Crystal; Symmetry; System; Functional; Remark; Result
FeCo3Pd2; P-3m1; (10-10)-oriented surface, slab thickness = 9.0 Å; HSEsol; -; calculated band gap 0.00 eV
CoInAgCu2; Cmcm; -; WC; -; "density of states N(E) averaged over approximately EF ± 0.4 eV 0.692 states/eV per atom; DOS spin polarization near EF -51.52 %; maximum atom-resolved spin moment 1.526 μB"
HMnCl3; P-1; two-dimensional structure, 1 layer thick; SOGGA; not the ground state; magnetization M 1.00 μ_B/atom
Ag2GeS2Te; Imm2; (100) surface, 6.2 Å film; SG4; doubtful: it includes the strain energy of another functional's geometry; surface energy σ 0.28 J m⁻²
SrNi3; R-3m; -; SOGGA11; -; calculated band gap 0.00 eV
LaBiO2Se; P21/m; (010)-oriented surface, slab thickness = 8.1 Å; hybrid DFT (HSE06); -; calculated band gap 3.08 eV
Y4SnC2Bi; P-6m2; (11-20) surface, 3.6 Å film; DFT-PBEsol; -; surface energy σ 1.00 J m⁻²
1T-VS2; P-3m1; Sb on the vanadium site, 1 of 9 replaced; r2SCAN+D3(BJ); -; "density of states N(E) averaged over approximately EF ± 0.4 eV 0.378 states/eV per atom; DOS spin polarization near EF 74.95 %; total magnetization of the cell 8.887 μB; maximum atom-resolved spin moment 1.328 μB"